DFT results

When Al substituting for Pt in a sheet of PtS2 (25% Al) is calculated with revTPSS (remark: doubtful: the moment doesn't fit the electron count, so bands are partly filled on this k-mesh), the M_tot per cell is 0.844 μB and the max. atomic spin moment m_s is 0.074 μB.

We ran PBEsol on a (101̄0)-oriented slab of CaMg₂ (ca. 11 Å thick, outermost calcium exchanged for barium) and found that its workfunction is 2.52 eV.

When GeIn₂O₇Si (Cm) is calculated with SevenNet-l3i5+D3(BJ) (machine-learned potential), the cell volume per atom is 12.7 Å3/atom.

We ran PBEsol on MoO₁₆V₄W (C2) (remark: doubtful: it relaxed to a cell whose proportions differ from the given one's by over 8%) and found that its harmonic average of the effective mass of holes over crystal directions is 2.006 m_0 and its alloy formation enthalpy from the Cmm2 parent compounds V₂WO₈ and V₂MoO₈ is 1.356 meV/atom.

When the GeO₄Sn (100) surface (Cmmm) (12.9-Å-thick slab) is calculated with PBE, the valence band maximum below the vacuum level is 8.19 eV.

We ran PBE on C15 Ir₂La (remark: doubtful: the average over energy may be far from the value at the Fermi level itself, and can even change the other way) and found that its near-Fermi-level density of states (DOS, window half-width ≈ 0.4 eV) is 0.709 states/eV per atom.

We ran PBE on a neutral Al-on-In antisite in InAlN2 (Pmn21) (32-atom cell) and found that its calculated largest spacing between adjacent energy levels near the Fermi level is 1.168 eV and its calculated occupied-unoccupied gap is 1.168 eV. Experiment gives Al0.5In0.5N (alloy, wurtzite, P63mc) an optical gap of 2.56 eV (film, sputtered on sapphire, degenerate n-type 10^20-10^21 cm-3, Burstein-Moss shifted).

We ran PW91 on Zr4TiC5 (C2/m) and found that its near-Fermi-level density of states (DOS, window half-width ≈ 0.2 eV) is 0.155 states/eV per atom.

When the Co₂Fe (0001) surface (P3̄m1) (6.2-Å-thick slab) is calculated with PBE, the total magnetic moment per atom is 2.00 μB per atom.

When the AsIn₂P (112̄0) surface (P3m1) (4.2-Å-thick slab) is calculated with PBEsol, the calculated E_gap is 1.83 eV.

We ran revTPSS on InLi₂Mg (I4/mmm) and found that its near-Fermi-level density of states (DOS, window half-width ≈ 0.4 eV) is 0.309 states/eV per atom.

We ran WC on rock-salt HfC (Fm-3m) and found that its near-Fermi-level density of states (DOS, window half-width ≈ 0.4 eV) is 0.143 states/eV per atom.